Calculated properties

m-phase HfO₂ (P21/c) with a tin content of 6.25% of all cations, 0 GPa, Hf₃₀Sn₂O₆₄ quasirandom supercell, single configuration / HSE06 on r2SCAN+rVV10 geometries (remark: not checked against measurements) / ΔE_HOMO relative to the polar Pca2_1 phase, aligned at the anions: 0.06 eV / CBM relative to the polar Pca21 phase's CBM, anion-aligned: -0.16 eV
(0001) surface of fluorinated α-Al₂O₃, 10.2 F atoms/nm², reaction Al(CO)2* + 3 F* → Al vacancy + AlF3(CO)2(g) at a top Al atom (originally bonded to 3 F and 3 O), with surface reconstruction, 1.37 nm² surface cell / HSE06-D3(BJ)//r2SCAN+rVV10 (remark: not checked against measurements; a state may be metastable; the starting site has a lower form; the surface has many rebuilt forms, and lower ones may exist) / E_des of the etch product: 4.30 eV
decomposition of adsorbed cyclic CH(SiCl₃)CHCHCHCH to adsorbed cyclopentadienyl and adsorbed SiCl₃ on the silicon-terminated (011) surface of RhSi in the MnP structure (axes ordered b < a < c) / RPBE//rev-vdW-DF2 (remark: not checked against measurements) / reaction energy at infinite separation of the adsorbed species: 0.12 eV
one NH3 molecule on free-standing monolayer h-BN with a ten-atom hole (two fused rings) whose 8 rim atoms each carry one H, the relaxed defect's two sides differ, and one is called the upper / RPBE-D3(0) on r2SCAN+rVV10 geometries (remark: r2SCAN+rVV10 missed its lab check on the few such cases measured) / adsorption energy (in its physisorption well on the upper side, negative if bound): -0.380 eV
reduced-density amorphous InGaZnO₄ (ρ = 5.24 g cm⁻³), O atom (neighbours Ga at 1.84 Å (which has 4 O), Zn at 1.86 Å (3 O), In at 2.17 Å (4 O); 2.33 Å from the defect) at an O vacancy (charge +1; the missing O was bonded to 1 In and 3 Zn; nearest metals In at 1.9 Å, Zn at 2.3 Å, Zn at 2.3 Å, Zn at 2.5 Å and Ga at 3.8 Å) / HSE06 on r2SCAN geometries (remark: not checked against measurements; a learned potential made the glass; this form is never the stable one in HSE06) / A_iso(¹⁷O): -86.0 MHz / ¹⁷O hyperfine principal value (smallest in magnitude): -76.0 MHz / intermediate-magnitude principal value of the ¹⁷O hyperfine tensor: -76.0 MHz / oxygen-17 principal hyperfine parameter A of largest magnitude: -105 MHz
natively oxidized Cu (modeled by Cu₂O(100), 5.6 μ-OH/nm²) vs amorphous SiO₂ (4.1 OH/nm²), initial uptake of tetrakis(dimethylamido)zirconium with no inhibitor, precursor pressure at the surface 10 Pa / transition-state theory on HSE06-D3(BJ)//r2SCAN+rVV10 (no better than guessing on published processes) (remark: r2SCAN+rVV10 missed its lab check on sticking probabilities; first steps on ideal surfaces, not a film's selectivity; one patch of a glass that a learned potential made; the slab has a lower form; this approach missed its lab check on selectivity; uptake on SiO2 may be too high; uptake on oxidised Cu may be too high) / log₁₀(r(oxidised Cu)/r(SiO₂)), T = 150 °C: 0.0 / log₁₀(r(oxidised Cu)/r(SiO₂)), T = 250 °C: 0.0 / log₁₀(r(oxidised Cu)/r(SiO₂)), T = 350 °C: 0.0
OH-terminated amorphous SiO₂ (4.1 OH nm⁻²), band of the symmetric C-H stretch of CH3 bonded to N (2 modes per cell) at the reacting site before the step O-H* + O-SiMe2(NMe2)* → (O)2SiMe2* + HNMe2 (earlier: SiMe2(NMe2)2 binds at O-H and loses NMe2 as HNMe2), cell area 1.5 nm² / r2SCAN+rVV10 (remark: such values missed their lab check in r2SCAN+rVV10; one small patch, and a learned potential made the glass) / lowest harmonic frequency in the band: 2959 cm⁻¹ / ω_harm (highest mode of the band): 2971 cm⁻¹
amorphous HfO2 with 6.7 OH per nm², reaction [C5H7O2]* + HfI4 → I* + [C5H7O2]HfI3* at a full inhibitor layer of acetylacetone (enol) (bound by Hacac + OH* → C5H7O2* + H2O; 3.3 per nm²), less one molecule per cell,, 1.19 nm² cell / optB88-vdW//r2SCAN+rVV10 (remark: not checked against measurements; one patch of a glass that a learned potential made) / energy of the adsorbed products relative to the separated reactants: 0.04 eV
gas-phase reaction Ag(dmp) → Ag + dmp, dmp: 3-dimethylaminopropyl / PBE0-D3(BJ) (remark: not checked against measurements) / bond dissociation enthalpy, ΔH_298: 164.0 kJ/mol / reaction entropy at 298 K and 1 bar: 141 J/(mol K)
3C-SiC (F-43m) with Te on 6.25% of the C sites (3.0×10²¹ cm⁻³), periodic array of neutral dopants, at the undoped r2SCAN lattice, no spin-orbit coupling / LAK on r2SCAN geometries (remark: not checked against measurements) / EF − EC (rigid-band approximation, undoped host at the same electron concentration): 1.380 eV / N(EF) of the undoped host with rigid bands filled to the same electron concentration: 8.2e+21 per eV per cm³
the reactant complex of the gas-phase reaction Ru(C2H5)Cp(CO) + SiH3NHSiH3 → RuH(N(SiH3)2)(C2H5)Cp(CO), singlet; second reactant: a molecular model of an imide bridge; surface modeled: silicon nitride / PW6B95-D3(BJ)//ωB97X-D3(BJ) (remark: not checked against measurements) / enthalpy minus the summed enthalpies of the isolated reactants, all at 298 K: -34.9 kJ/mol
an O vacancy near the interface of amorphous HfO2 on monolayer WS2, 1.1 Å into the amorphous HfO2 from interface 1, total charge +1, reaction: H in the O vacancy → the vacancy + H on a nearby anion / r2SCAN+rVV10 + transition-state theory with a kT/h prefactor (remark: one path at one site in one model; a lower spin state wasn't relaxed; not checked against measurements) / log10 of the ZPE-corrected forward rate constant in s⁻¹ at 125 °C: -23.0 / log10 of the ZPE-corrected forward rate constant in s⁻¹ at 400 °C: -8.1 / zero-point-corrected log10 of the reverse reaction rate in s⁻¹ at 125 °C: 5.5 / zero-point-corrected log10 of the reverse reaction rate in s⁻¹ at 400 °C: 8.7